First-principles data

ZrCr2MnO8 [#8] was studied in DFT (PBEsol), where its net magnetic moment μ equals 0.58 μ_B/atom.
Within MS-PBEl, VAu2 [Cmcm] (-1.5% biaxial strain in the (001) plane) is found to have a net magnetic moment μ of 0.00 μ_B/atom.
Within r2SCAN+D3(BJ), Ti3VS3Se5 [P3m1] (+3% uniaxial strain along [1-100]) is found to have a net magnetic moment μ of 0.09 μ_B/atom.
CoNi3Se4 [P-43m] (-1.5% biaxial strain in the (110) plane, other dimensions held) was studied in DFT (PBEsol), where its net magnetic moment μ equals 0.15 μ_B/atom.
Within DFT (PBEsol), Ti2OF5 [#44] is found to have a net magnetic moment μ of 0.12 μ_B/atom.
BaPuO3 [Pm-3m] was studied in OFR2, where its net magnetic moment μ equals 0.80 μ_B/atom.
NbMo3Se5Te3 [#156] was studied in DFT-LDA, where its net magnetic moment μ equals 0.00 μ_B/atom.
Within HSE06 hybrid DFT, MnZn2Al6 [#190] is found to have a net magnetic moment μ of 0.35 μ_B/atom.
TiAuAg [#107] (on the lattice of ScAuAg) was studied in r2SCAN meta-GGA, where its net magnetic moment μ equals 0.23 μ_B/atom.
VPtS3Se [#156] (spins ferromagnetic) was studied in DFT-LDA, where its net magnetic moment μ equals 0.15 μ_B/atom.
CsScMnI6 [P312] was studied in PBEsol+SOC, where its net magnetic moment μ equals 0.56 μ_B/atom.
Fr2CuCl5 [#123] (+1.5% biaxial strain in the (001) plane) was studied in MS0 (remark: doubtful: the k-mesh, or the interpolation on it, may be too coarse), where its net magnetic moment μ equals 0.16 μ_B/atom.
Co4Pd3Cu [Immm] was studied in DFT (PBEsol), where its net magnetic moment μ equals 1.00 μ_B/atom.
Within r2SCAN meta-GGA, Mn3NiAl4 [#12] is found to have a net magnetic moment μ of 1.16 μ_B/atom.
Fe11Si5 [#221] was studied in DFT-LDA, where its net magnetic moment μ equals 0.73 μ_B/atom.
Within OFR2, Mn3CoNi4 [P4/mmm] is found to have a net magnetic moment μ of 1.10 μ_B/atom.
Within optB88-vdW, FeCo2Se4 [C2/m] is found to have a net magnetic moment μ of 0.40 μ_B/atom.
Within rSCAN, LaCrC2 [#38] (at 8 GPa) is found to have a net magnetic moment μ of 0.42 μ_B/atom.
Within HSE06 hybrid DFT, Mn5Ta [#189] is found to have a net magnetic moment μ of 3.00 μ_B/atom.
CrPt5 [#123] (-1% biaxial strain in the (001) plane) was studied in DFT (PBEsol), where its net magnetic moment μ equals 0.05 μ_B/atom.
2H-copper(I) chromite (spins up-down-up-down) was studied in r2SCAN meta-GGA, where its net magnetic moment μ equals 0.00 μ_B/atom.
Within PBEsol+SOC, MoPO4 [#63] (at 15 GPa) (remark: not the ground state) is found to have a net magnetic moment μ of 0.50 μ_B/atom.
W2VSnS8 [Imm2] (-2.25% biaxial strain in the (010) plane) was studied in r2SCAN+rVV10, where its net magnetic moment μ equals 0.11 μ_B/atom.
Within BEEF-vdW, Cd2FeHgTe4 [Pmm2] (+2.25% uniaxial strain along [010], other dimensions held) is found to have a net magnetic moment μ of 0.00 μ_B/atom.